First-principles data

DFT (r2SCAN) gives orthorhombic YMnS3 (Pnma, No. 62) a r.m.s. amplitude of vibration of yttrium parallel to the a axis at 298 K of 0.085 Å, an rms displacement of Y along the b axis at 298 K of 0.103 Å, a 298 K rms displacement ⟨u_c²⟩^(1/2) of yttrium atoms of 0.099 Å, a r.m.s. amplitude of vibration of manganese parallel to the a axis at 298 K of 0.111 Å, an rms displacement of Mn along the b axis at 298 K of 0.086 Å and a 298 K rms displacement ⟨u_c²⟩^(1/2) of manganese atoms of 0.091 Å.